- Ag2SiS3 (P21/c): HSE06 HSE06 hole complexity factor 1.6, smallest principal hole effective mass (HSE06) 1.38 m_0, largest eigenvalue of the HSE06 hole effective mass tensor 2.67 m_0, smallest HSE06 direct gap between the top two valence bands near the band edge 0.01 eV, assured valence-band Fermi surface complexity factor Nv*K* from HSE06 1.6, assured m*_DOS,h (HSE06) 2.73 m_0
- Cu2InGaTe2Se2 (C2, monoclinic): HSE06 HSE06 hole complexity factor 0.9, smallest principal hole effective mass (HSE06) 0.24 m_0, largest eigenvalue of the HSE06 hole effective mass tensor 0.62 m_0, smallest HSE06 direct gap between the top two valence bands near the band edge 0.07 eV, assured valence-band Fermi surface complexity factor Nv*K* from HSE06 0.9, assured m*_DOS,h (HSE06) 0.36 m_0
- SmAgZnP2 (P3m1, trigonal): HSE06 (remark: without spin-orbit coupling) HSE06 hole complexity factor 2.6, smallest principal hole effective mass (HSE06) 0.21 m_0, largest eigenvalue of the HSE06 hole effective mass tensor 0.51 m_0, smallest HSE06 direct gap between the top two valence bands near the band edge 0.00 eV, assured valence-band Fermi surface complexity factor Nv*K* from HSE06 2.6, assured m*_DOS,h (HSE06) 0.50 m_0
- α-AgSbS2 (C2/c, monoclinic): HSE06 HSE06 hole complexity factor 3.1, smallest principal hole effective mass (HSE06) 0.93 m_0, largest eigenvalue of the HSE06 hole effective mass tensor 1.83 m_0, smallest HSE06 direct gap between the top two valence bands near the band edge 0.13 eV, assured valence-band Fermi surface complexity factor Nv*K* from HSE06 2.4, assured m*_DOS,h (HSE06) 1.60 m_0
- Cd3BeS4 (I-42m, tetragonal): HSE06 HSE06 hole complexity factor 1.1, smallest principal hole effective mass (HSE06) 0.93 m_0, largest eigenvalue of the HSE06 hole effective mass tensor 0.97 m_0, smallest HSE06 direct gap between the top two valence bands near the band edge 0.04 eV, assured valence-band Fermi surface complexity factor Nv*K* from HSE06 1.1, assured m*_DOS,h (HSE06) 1.01 m_0
- CuAlSiSe4 (I-4, tetragonal): HSE06 HSE06 hole complexity factor 4.4, smallest principal hole effective mass (HSE06) 0.63 m_0, largest eigenvalue of the HSE06 hole effective mass tensor 8.60 m_0, smallest HSE06 direct gap between the top two valence bands near the band edge 0.12 eV, assured valence-band Fermi surface complexity factor Nv*K* from HSE06 1.4, assured m*_DOS,h (HSE06) 1.12 m_0
- Ga2SnTe (I-42d, tetragonal): HSE06 HSE06 hole complexity factor 1.5, smallest principal hole effective mass (HSE06) 0.37 m_0, largest eigenvalue of the HSE06 hole effective mass tensor 0.37 m_0, smallest HSE06 direct gap between the top two valence bands near the band edge 0.01 eV, assured valence-band Fermi surface complexity factor Nv*K* from HSE06 1.5, assured m*_DOS,h (HSE06) 0.50 m_0
- MgZn2S3 (Cmc21): HSE06 HSE06 hole complexity factor 1.4, smallest principal hole effective mass (HSE06) 1.32 m_0, largest eigenvalue of the HSE06 hole effective mass tensor 1.52 m_0, smallest HSE06 direct gap between the top two valence bands near the band edge 0.01 eV, assured valence-band Fermi surface complexity factor Nv*K* from HSE06 1.4, assured m*_DOS,h (HSE06) 1.73 m_0
- Ca(N3)2 (Fddd, orthorhombic): HSE06 HSE06 hole complexity factor 2.3, smallest principal hole effective mass (HSE06) 2.00 m_0, largest eigenvalue of the HSE06 hole effective mass tensor 41.9 m_0, smallest HSE06 direct gap between the top two valence bands near the band edge 0.00 eV, assured valence-band Fermi surface complexity factor Nv*K* from HSE06 1.6, assured m*_DOS,h (HSE06) 4.61 m_0
- Ag2HgGeTe3S (Cm, monoclinic): HSE06 HSE06 hole complexity factor 1.2, smallest principal hole effective mass (HSE06) 0.20 m_0, largest eigenvalue of the HSE06 hole effective mass tensor 0.99 m_0, smallest HSE06 direct gap between the top two valence bands near the band edge 0.13 eV, assured valence-band Fermi surface complexity factor Nv*K* from HSE06 1.2, assured m*_DOS,h (HSE06) 0.34 m_0
- Cu2InAlSeS3 (P1, triclinic): HSE06 HSE06 hole complexity factor 1.9, smallest principal hole effective mass (HSE06) 0.51 m_0, largest eigenvalue of the HSE06 hole effective mass tensor 2.34 m_0, smallest HSE06 direct gap between the top two valence bands near the band edge 0.02 eV, assured valence-band Fermi surface complexity factor Nv*K* from HSE06 1.9, assured m*_DOS,h (HSE06) 1.52 m_0
- Ag2HgSiSe4 (I-42m): HSE06 HSE06 hole complexity factor 4.0, smallest principal hole effective mass (HSE06) 0.62 m_0, largest eigenvalue of the HSE06 hole effective mass tensor 5.51 m_0, smallest HSE06 direct gap between the top two valence bands near the band edge 0.09 eV, assured valence-band Fermi surface complexity factor Nv*K* from HSE06 0.7, assured m*_DOS,h (HSE06) 0.65 m_0
- SiTe (Cmc21, orthorhombic): HSE06 HSE06 hole complexity factor 2.9, smallest principal hole effective mass (HSE06) 0.31 m_0, largest eigenvalue of the HSE06 hole effective mass tensor 2.16 m_0, smallest HSE06 direct gap between the top two valence bands near the band edge 0.44 eV, assured valence-band Fermi surface complexity factor Nv*K* from HSE06 2.8, assured m*_DOS,h (HSE06) 1.24 m_0
- stannite CuZn2GaS4: HSE06 HSE06 hole complexity factor 1.2, smallest principal hole effective mass (HSE06) 0.85 m_0, largest eigenvalue of the HSE06 hole effective mass tensor 0.99 m_0, smallest HSE06 direct gap between the top two valence bands near the band edge 0.04 eV, assured valence-band Fermi surface complexity factor Nv*K* from HSE06 1.2, assured m*_DOS,h (HSE06) 1.08 m_0
- ordered PtSe0.25S0.75 (P-4m2, tetragonal): HSE06 HSE06 hole complexity factor 1.5, smallest principal hole effective mass (HSE06) 0.48 m_0, largest eigenvalue of the HSE06 hole effective mass tensor 6.67 m_0, smallest HSE06 direct gap between the top two valence bands near the band edge 0.05 eV, assured valence-band Fermi surface complexity factor Nv*K* from HSE06 1.5, assured m*_DOS,h (HSE06) 0.90 m_0
- kesterite Ag2ZnSiSe4: HSE06 HSE06 hole complexity factor 2.1, smallest principal hole effective mass (HSE06) 0.96 m_0, largest eigenvalue of the HSE06 hole effective mass tensor 0.96 m_0, smallest HSE06 direct gap between the top two valence bands near the band edge 0.13 eV, assured valence-band Fermi surface complexity factor Nv*K* from HSE06 1.5, assured m*_DOS,h (HSE06) 1.17 m_0